Simulation summary

With DFT (PBEsol), we obtain for NaKHOCl in Pm (remark: doubtful) a mh* (harmonic average over directions) of 2.908 m₀.

Calculations on ThNa2P2 in P-3m1 with r2SCAN meta-GGA (remark: doubtful) yield a mh* (harmonic average over directions) of 1.165 m₀.

With r2SCAN meta-GGA, we obtain for ZrZnAg2Te4 in I-4 a mh* (harmonic average over directions) of 0.526 m₀.

Calculations on InSbGeSe4 in R3m with EV93 yield a mh* (harmonic average over directions) of 0.612 m₀.

Calculations on Zn2SiO4 in I-42m with LMBJ yield a mh* (harmonic average over directions) of 2.232 m₀.

With DFT (PBEsol), we obtain for BiSb5O8S in P1 a mh* (harmonic average over directions) of 1.049 m₀, a modulus of rigidity (Hill average) of 22.23 GPa, an E_Hill of 52.49 GPa, a highest zone-center phonon frequency of the computed cell of 671.0 cm⁻¹, a Poisson's ratio (Voigt–Reuss–Hill average) of 0.181 and a longitudinal wave velocity of the polycrystalline aggregate of 3.020 km/s.

Calculations on GaCsH2 in Cmcm with r2SCAN meta-GGA yield a mh* (harmonic average over directions) of 0.245 m₀.

Calculations on BiRuNb in F-43m with rSCAN yield a mh* (harmonic average over directions) of 0.647 m₀.

With HSE06 hybrid DFT, we obtain for Gd3CsNa2S6 in C2/m a mh* (harmonic average over directions) of 0.521 m₀, a modulus of rigidity (Hill average) of 23.52 GPa, an E_Hill of 59.75 GPa, a maximum site-projected spin moment of 7.014 μB, a Poisson's ratio (Voigt–Reuss–Hill average) of 0.270 and a longitudinal wave velocity of the polycrystalline aggregate of 4.115 km/s.

Calculations on ZnSr4O5 in I4/mmm with DFT (PBEsol) (remark: doubtful) yield a mh* (harmonic average over directions) of 1.819 m₀.

With vdW-DF2, we obtain for Zr3Ca2SrN6 in C2/m a mh* (harmonic average over directions) of 0.433 m₀ and a ΔE_mix vs. R-3m CaZrN2 and R-3m SrZrN2 of 13.26 meV per atom.

Calculations on Mg5CaAs4 in P-3m1 with MS1 yield a mh* (harmonic average over directions) of 0.266 m₀.

With optB86b-vdW, we obtain for BaSe2O6 in R3 (remark: doubtful) a mh* (harmonic average over directions) of 1.984 m₀.

Calculations on KHg2InSe4 in I222 with DFT (PBEsol) yield a mh* (harmonic average over directions) of 1.197 m₀, a modulus of rigidity (Hill average) of 9.19 GPa, an E_Hill of 23.80 GPa, a Poisson's ratio (Voigt–Reuss–Hill average) of 0.296 and a longitudinal wave velocity of the polycrystalline aggregate of 2.295 km/s.

Calculations on Sr2Ca2Mg2As3P in Cm with DFT (PBEsol) yield a mh* (harmonic average over directions) of 0.305 m₀, a modulus of rigidity (Hill average) of 30.62 GPa, an E_Hill of 74.87 GPa, a highest zone-center phonon frequency of the computed cell of 304.5 cm⁻¹, a ΔE_mix vs. Cmc21 SrCaMgP2 and Cmc21 SrCaMgAs2 of 1.883 meV per atom and a Poisson's ratio (Voigt–Reuss–Hill average) of 0.223.

Calculations on Sc2SSeTe in P2_1/m with rVV10 yield a mh* (harmonic average over directions) of 0.363 m₀, a modulus of rigidity (Hill average) of 18.08 GPa, an E_Hill of 45.91 GPa and a Poisson's ratio (Voigt–Reuss–Hill average) of 0.270.

With DFT (PBEsol), we obtain for SnMn2ZnO6 in R3 (remark: doubtful: the gap is so narrow that the bands may be inverted) a mh* (harmonic average over directions) of 0.594 m₀.

Calculations on Cd2SnSiP4 in I-4 with mBEEF yield a mh* (harmonic average over directions) of 0.359 m₀.

Calculations on MnCaBr5Cl in P1 with r2SCAN+rVV10 (remark: doubtful) yield a mh* (harmonic average over directions) of 1.785 m₀.

Calculations on In4SiGe3P4 in Cm with r2SCAN meta-GGA yield a mh* (harmonic average over directions) of 0.132 m₀.

With DFT (PBEsol), we obtain for AuK4Cl3 in Pm-3m a mh* (harmonic average over directions) of 3.623 m₀, a modulus of rigidity (Hill average) of 8.59 GPa, an E_Hill of 21.96 GPa, an elastic stiffness constant C11 of 38.84 GPa, an elastic stiffness constant C12 of 5.33 GPa and an elastic stiffness constant C44 of 5.30 GPa.

Calculations on TiCaLi2O4 in I-42m with BEEF-vdW (remark: doubtful) yield a mh* (harmonic average over directions) of 4.926 m₀.

Calculations on Ba2La2O2S3 in C2/m with vdW-DF (remark: doubtful) yield a mh* (harmonic average over directions) of 3.005 m₀.

Calculations on MgCa2Se3 in P-3m1 with DFT (PBEsol) yield a mh* (harmonic average over directions) of 0.391 m₀, a modulus of rigidity (Hill average) of 35.05 GPa, an E_Hill of 86.94 GPa, an elastic stiffness constant C11 of 99.31 GPa and an elastic stiffness constant C12 of 32.31 GPa.

Calculations on Zn4SSe2Te in Pmm2 with TASK (remark: doubtful) yield a mh* (harmonic average over directions) of 0.457 m₀.

With r2SCAN meta-GGA, we obtain for MgBeZn2Te4 in R3m a mh* (harmonic average over directions) of 0.324 m₀.

With DFT-LDA, we obtain for ZnMg4Se2Te3 in I-4m2 a mh* (harmonic average over directions) of 0.424 m₀.

With DFT (PBEsol), we obtain for Mg3ZnSeTeS2 in Pmm2 (remark: doubtful) a mh* (harmonic average over directions) of 0.642 m₀.

Calculations on InBiSr2S5 in Cmc2_1 with AM05 yield a mh* (harmonic average over directions) of 0.691 m₀.

Calculations on Ga5PAs4 in I-4 with DFT (PBEsol) yield a mh* (harmonic average over directions) of 0.100 m₀, a modulus of rigidity (Hill average) of 45.12 GPa, an E_Hill of 112.1 GPa, an elastic stiffness constant C11 of 123.7 GPa and an elastic stiffness constant C12 of 41.98 GPa.

With DFT (PBEsol), we obtain for CdKF2Br in P4/mmm a mh* (harmonic average over directions) of 0.636 m₀.

Calculations on SnThRb2S4 in P2/m with MGGAC (remark: doubtful) yield a mh* (harmonic average over directions) of 0.597 m₀.